Computed values

Q: What does r2SCAN (VASP, relaxed, k points: 4) give for a-Ti0.33(Si,Ge)0.67/Si0.5Ge0.5 contact sample 2 with B incorporated on Ge site 3 (layer 1, neighbouring atoms: 1 Ti, 2 Ge, 1 Si)?
A: The segregation energy relative to the bulk is 0.52 eV, the electron Schottky barrier shift Δφ_Bn is -0.100 eV and the added volume ΔV from the dopant is -2.53 Å³.

Task: estimate the r2SCAN (our DFT code, on VASP's structure) result for sample 18 of the Si/amorphous Ti0.50Si0.50 junction with Si replaced by C at site 12 of the film (neighbour shell of 8 Ti and 1 Si).
Answer: segregation energy relative to the bulk 0.49 eV and electron Schottky barrier shift Δφ_Bn -0.008 eV

Q: What does HSE06 + SOC give for the Sb_Si defect coordinated to 1 Ti and 4 Si at site 4 in plane 2 of Si/a-Ti0.62Si0.38 junction sample 2?
A: The segregation energy relative to the bulk is -0.7 eV and the electron Schottky barrier shift Δφ_Bn is -0.274 eV.

Task: estimate the HSE06 + SOC result for substitutional As on Si site 1 of plane 3, with 4 Si nearest neighbors, in sample 3 of an amorphous Ni0.50Si0.50 contact to Si.
Answer: segregation energy relative to the bulk -0.91 eV and electron Schottky barrier shift Δφ_Bn -0.931 eV

Task: estimate the r2SCAN (VASP, unrelaxed) result for Al for Si in plane 3 (site 1, with 1 Ge and 3 Si as neighbours) at a contact of amorphous Ti0.50(Si,Ge)0.50 on Si0.5Ge0.5, wide sample 3.
Answer: segregation energy relative to the bulk -0.14 eV and electron Schottky barrier shift Δφ_Bn 0.199 eV

Q: What does r2SCAN (VASP, relaxed, cells: 4, k points: 1) give for substitutional C on Si site 1 (2 Ge and 2 Si neighbors) in layer 2 of the a-Ti0.50(Si,Ge)0.50/Si0.5Ge0.5 interface (sample 17)?
A: The segregation energy relative to the bulk is -0.35 eV, the electron Schottky barrier shift Δφ_Bn is 0.043 eV and the added volume ΔV from the dopant is -16.0 Å³.

Task: estimate the HSE06 + SOC result for substitutional P on Si site 1 (2 Ge and 2 Si neighbors) in layer 3 of the a-Ti0.50(Si,Ge)0.50/Si0.5Ge0.5 interface (sample 1).
Answer: segregation energy relative to the bulk -0.61 eV and electron Schottky barrier shift Δφ_Bn -0.629 eV

Task: estimate the r2SCAN (VASP, unrelaxed) result for sample 6 of the Si/amorphous Ti0.50Si0.50 junction with Si replaced by Ga at site 1 of the film (neighbour shell of 2 Ti and 4 Si).
Answer: segregation energy relative to the bulk -0.81 eV and electron Schottky barrier shift Δφ_Bn 0.157 eV

Task: estimate the r2SCAN (VASP, relaxed, k points: 4) result for substitutional P on Si site 2 of plane 4, with 4 Si nearest neighbors, in sample 1 of an amorphous Co0.50Si0.50 contact to Si.
Answer: segregation energy relative to the bulk -0.62 eV, electron Schottky barrier shift Δφ_Bn -0.530 eV and added volume ΔV from the dopant -1.98 Å³

Task: estimate the r2SCAN (VASP, unrelaxed, k points: 4, spin orbit: False) result for the Sn_Si defect coordinated to 2 Ti and 5 Si at site 1 in plane 1 of Si/a-Ti0.62Si0.38 junction sample 2.
Answer: segregation energy relative to the bulk 0.36 eV and electron Schottky barrier shift Δφ_Bn -0.025 eV

Task: estimate the r2SCAN (our DFT code, on VASP's structure, k points: 4, spin orbit: False) result for substitutional P on Si site 4 of plane 2, with 4 Si nearest neighbors, in sample 2 of an amorphous Pt0.50Si0.50 contact to Si.
Answer: segregation energy relative to the bulk -0.89 eV and electron Schottky barrier shift Δφ_Bn -0.345 eV

Q: What does r2SCAN (VASP, unrelaxed) give for As_i in the a-Ti0.50Si0.50 layer of a contact to Si (site 2, coordination 2 Ti + 6 Si, sample 1)?
A: The segregation energy relative to the bulk is 2.98 eV and the electron Schottky barrier shift Δφ_Bn is 0.06 eV.